{"compound": "SrLi2GeSe4", "space_group": "I-42m", "system": "at 1.5 GPa", "method": "r2SCAN meta-GGA", "conduction-band effective mass [m0]": 0.38}
{"compound": "ordered Cs1.5Rb0.5Se", "space_group": "P-4m2", "method": "r2SCAN+rVV10", "conduction-band effective mass [m0]": 0.34}
{"compound": "AuSr2LiO4", "space_group": "P4/mmm", "system": "-2% biaxial strain in the (001) plane", "method": "WC", "remark": "doubtful", "conduction-band effective mass [m0]": 0.34}
{"compound": "AgSbF4", "space_group": "Pmn21", "method": "AM05", "conduction-band effective mass [m0]": 0.60}
{"compound": "CsICl6", "space_group": "R-3", "system": "-4.5% biaxial strain in the (0001) plane", "method": "TASK", "remark": "doubtful", "conduction-band effective mass [m0]": 1.94}
{"compound": "ScSeTe", "space_group": "P-1", "method": "r2SCAN meta-GGA", "conduction-band effective mass [m0]": 0.47}
{"compound": "ordered Hg0.5Cd0.5S0.5Se0.5", "space_group": "Cm", "method": "r2SCAN meta-GGA", "conduction-band effective mass [m0]": 0.05}
{"compound": "Si3TeO8", "space_group": "C2", "method": "DFT (PBEsol)", "conduction-band effective mass [m0]": 1.47}
{"compound": "Pb5Sr3O8", "space_group": "I4mm", "method": "r2SCAN meta-GGA", "conduction-band effective mass [m0]": 0.91}
{"compound": "xenon", "space_group": "Fm-3m", "system": "at 2 GPa", "method": "TASK", "conduction-band effective mass [m0]": 0.49}
{"compound": "C4H5N3S", "space_group": "P-1", "method": "rVV10", "conduction-band effective mass [m0]": 1.92}
{"compound": "monoclinic aluminum niobate", "system": "-0.75% uniaxial strain along [010]", "method": "HSE06 hybrid DFT", "remark": "doubtful", "conduction-band effective mass [m0]": 1.29}
{"compound": "fergusonite lanthanum niobate", "method": "r2SCAN meta-GGA", "remark": "doubtful: the cell's symmetry or starting geometry may have kept it from a lower structure", "conduction-band effective mass [m0]": 2.41}
{"compound": "InScS2", "space_group": "R3m", "method": "optB86b-vdW", "remark": "doubtful: the gap is so narrow that the bands may be inverted", "conduction-band effective mass [m0]": 0.34}
{"compound": "SnCa2I6", "space_group": "R-3m", "method": "r2SCAN meta-GGA", "conduction-band effective mass [m0]": 0.41}
{"compound": "ordered AgAlS0.5Te1.5", "space_group": "P1", "system": "P1 order with 42% unlike pairs", "method": "TASK", "conduction-band effective mass [m0]": 0.23}
{"compound": "C5H4N2O3Te2", "space_group": "P-1", "method": "rVV10", "remark": "doubtful: the cell isn't fully relaxed", "conduction-band effective mass [m0]": 1.93}
{"compound": "MgHgGe2P4", "space_group": "I-4", "system": "-2.4% uniaxial strain along [001]", "method": "WC", "conduction-band effective mass [m0]": 0.12}
{"compound": "Sc2Sr2O5", "space_group": "P4/mmm", "system": "-3% uniaxial strain along [100]", "method": "vdW-DF2", "conduction-band effective mass [m0]": 0.77}
{"compound": "NOFCl2", "space_group": "P21/c", "method": "r2SCAN+D3(BJ)", "conduction-band effective mass [m0]": 1.08}
{"compound": "ordered Ge0.8Sn0.2S0.2Te0.4Se0.4", "space_group": "C2/m", "method": "r2SCAN meta-GGA", "remark": "doubtful: the gap is so narrow that the bands may be inverted", "conduction-band effective mass [m0]": 0.15}
{"compound": "YSc4N5", "space_group": "I4/m", "method": "r2SCAN meta-GGA", "remark": "doubtful", "conduction-band effective mass [m0]": 0.24}
{"compound": "ordered BiYTe1.5S1.5", "space_group": "Pm", "method": "r2SCAN+rVV10", "conduction-band effective mass [m0]": 0.42}
{"compound": "barium molybdate", "space_group": "I41/a", "system": "at 16 GPa", "method": "TASK", "remark": "doubtful", "conduction-band effective mass [m0]": 2.33}